When an O atom (bonded to 1 In, 1 Ga and 1 Zn; to 1 In, 1 Ga and 2 Zn without the defect; 3.12 Å from the defect) at an O vacancy holding one H (charge +1; as H on metal; the missing O was bonded to 2 In and 1 Zn; nearest metals In at 2.1 Å, In at 2.1 Å, Zn at 2.3 Å, Ga at 2.9 Å and Zn at 3.1 Å) in InGaZnO4 with an amorphous structure is calculated with HSE06 on r2SCAN geometries (remark: such values missed their lab check; a learned potential made the glass; the structure isn't a minimum in HSE06), the ¹⁷O quadrupolar coupling constant C_Q is -3.28 MHz.
When the reaction Si-O-H* + HfCl4 → Si-O-HfCl3* + HCl (next cycle's ligand exchange; following O-H* + SiCl4 → O-SiCl3* + HCl and then O-SiCl3* + H2O → O-SiCl2(OH)* + HCl and then O-SiCl2(OH)* + H2O → O-SiCl(OH)2* + HCl and then O-SiCl(OH)2* + H2O → O-Si(OH)3* + HCl; the grafted Si is bonded to one O of the surface) on α-cristobalite SiO2(101) with single silanols (one OH per surface Si) at 4.9 per nm² (lateral cell area of 1.63 nm²) is calculated with transition-state theory on HSE06-D3(BJ)//r2SCAN+rVV10 (remark: r2SCAN+rVV10 missed its lab check on barriers), the log10 of the rate constant in s⁻¹ from the adsorbed state at 100 °C is 1.9, the log10 of the rate constant in s⁻¹ from the adsorbed state at 200 °C is 4.2, the log10 of the rate constant in s⁻¹ from the adsorbed state at 300 °C is 5.7 and the log10 of the rate constant in s⁻¹ from the adsorbed state at 400 °C is 6.8.
When a free-standing (112) film of 16 cation layers cut from tetragonal (P42/nmc) HfO2 (indexed on a 3.6 × 3.6 × 5.2 Å cell, bare, held to its symmetry) is calculated with r2SCAN+rVV10 (remark: not checked against measurements; keeps its phase only while its symmetry is held), the mean d(M–O_3c) at the surface is 2.16 Å and the average Bader charge on surface O atoms bonded to 3 cations is -1.31 e.